DFT results

With r2SCAN, we obtain for MnFe<sub>3</sub> in I4/mmm (remark: metallic, and in good metals electrons carry most of the heat) a ratio of bulk modulus to shear modulus of 2.57, a v<sub>l</sub> of 5.44 km/s, a transverse speed of sound of 2.75 km/s, a Debye velocity of 3.09 km/s, a T<sub>D</sub> of 398 K and a κ<sub>min</sub> of 1.1 W/m·K.

With r2SCAN, we obtain for Ca<sub>3</sub>Ga<sub>2</sub>Ge<sub>4</sub> in C2/m (remark: metallic, and in good metals electrons carry most of the heat) a ratio of bulk modulus to shear modulus of 1.69, a v<sub>l</sub> of 4.66 km/s, a transverse speed of sound of 2.68 km/s, a Debye velocity of 2.97 km/s, a T<sub>D</sub> of 315 K and a κ<sub>min</sub> of 0.71 W/m·K.